According to DFT (r2SCAN), IrV₃N (Cmcm, no. 63) has a mean V Bader volume of 9.5 Å3, a mean Ir Bader volume of 21.4 Å3 and a mean N Bader volume of 9.4 Å3.
At the r2SCAN+U level, K₂Fe(SO₄)₂·2H₂O (P1̄, no. 2) shows a mean K Bader volume of 19.1 Å3, a mean Fe Bader volume of 9.8 Å3, a mean H Bader volume of 1.7 Å3, a mean S Bader volume of 3.6 Å3 and a mean O Bader volume of 16.0 Å3.